DFT results

With SevenNet-0 (machine-learned potential), we obtain for a sheet of Mn2P2S3Te3 (+1% biaxial strain in its plane) an E(ε) − E(0) of 0.988 meV atom⁻¹ and an average in-plane stress (tensile positive) of 0.425 N/m.

With PET-OMat-S (machine-learned potential), we obtain for Nb2Ru5Ta3 [P2/m] (+6.75% shear, axes [001] and [010]) an E(ε) − E(0) of 22.97 meV atom⁻¹ and a stress in shear of 6.691 GPa.

Calculations on ScInO3 [C2/m] with GGA-PBEsol yield a volume of 12.6 Å³/atom.

Calculations on AlF6Ga [R-3] (+1.5% biaxial strain parallel to (0001)) with GGA-PBE yield a static dielectric constant of 5.8.